DFT results

Compound & Theory & States at the Fermi level [per eV per atom] \\
\hline
G-phase Zr$_6$Ni$_7$Al$_{16}$ & r2SCAN meta-GGA & 0.43 \\